Computed values

trigonal Hf2C (P-31m) (lattice parameters set to Ta2C values) was studied in HSE06 hybrid DFT, where its calculated band gap equals 0.0 eV.
rhombohedral AuIn2Sn2Sb (R-3m) was studied in r2SCAN meta-GGA, where its resistivity times mean free path, ρλ (along c) equals 12.44 10⁻¹⁶ Ω m².
orthorhombic Au3TaSe2Te2 (Cmm2) (lattice parameters set to Ag3TaSe2Te2 values) was studied in HSE06 hybrid DFT, where its calculated smallest direct gap equals 2.061 eV.
Within AM05, trirutile MgBi2O6 (+1% biaxial (001) strain at constant perpendicular cell length) is found to have an energy relative to the unstrained cell of 1.780 meV/atom and a mean in-plane stress, positive in tension of 2.552 GPa.
Within GGA-PBEsol, tetragonal HfTa2Mo (P4/mmm) (lattice parameters set to TiTa2Mo values) is found to have a resistivity times mean free path, ρλ (in the basal plane) of 4.898 10⁻¹⁶ Ω m² and a resistivity times mean free path, ρλ (along c) of 7.224 10⁻¹⁶ Ω m².
Within r2SCAN meta-GGA, tetragonal MnAgZnIn (P4mm) (remark: doubtful) is found to have a density of states within about 0.2 eV of the Fermi level of 0.372 states/eV per atom and a spin polarisation near the Fermi level of -36.52 %.
Within optB88-vdW, CrB-type YGe (Cmcm) (-2.4% axial strain in the [100] direction) (remark: without LO-TO splitting) is found to have a top optical phonon of 202 cm⁻¹.
tetragonal Sn4CGe3 (P-4m2) was studied in AM05, where its energy of formation equals 0.4 eV per atom.
Within PET-OMat-S (machine-learned potential), Ca2AuP (Fm-3m) is found to have a bulk modulus of 52 GPa.
Within DD-r2SCANH, tetragonal Mg2GeSe4 (I-42m) is found to have a calculated band gap of 3.7 eV. In experiments on Mg2GeSe4 (orthorhombic, Pnma), the band gap is 2.02 eV (single crystal).
Within GGA-PBEsol, rhombohedral Rb2ScInBr6 (R-3) is found to have a volume of 35 Å³ per atom.
NiSiS3 (C2/m) (on the lattice of PdSiS3) was studied in HSE06 hybrid DFT, where its calculated band gap equals 2.4 eV.
In2GaAlP4 (Cm) (-1.2% biaxial strain in the (100) plane) was studied in GGA-PBEsol, where its lowest optical phonon at the zone centre (negative if imaginary) equals 57.81 cm⁻¹.
orthorhombic Sc2S2Se (Immm) was studied in GGA-PBEsol, where its calculated band gap equals 1.0 eV.
Within r2SCAN meta-GGA, orthorhombic YZn2Si (Amm2) (lattice parameters set to YZn2Ga values) is found to have a mean distance to the nearest neighbour of 2.617 Å and a mean distance from the Si site to its 5 nearest neighbours of 2.634 Å.
Within GGA-PBEsol, La6As2SbBi2P (C2/m) is found to have a density of states within about 0.4 eV of the Fermi level of 0.253 states/eV per atom, a shear modulus (Hill average) of 34.20 GPa, a Young's modulus (Hill average) of 86.72 GPa, a highest zone-centre vibration of the computed cell of 208.8 cm⁻¹, an energy of mixing from La6As2SbBi3 and La6As2SbP3 in the C2/m structure of 10.25 meV/atom and a Poisson's ratio (Hill average) of 0.268.